First-principles data

At the AM05 level, an atomically thin sheet of In₅GaTe₅Se shows an enthalpy of mixing from the two-dimensional end members In₅GaSe₆ and In₅GaTe₆ of the same structure type of 11.69 meV per atom.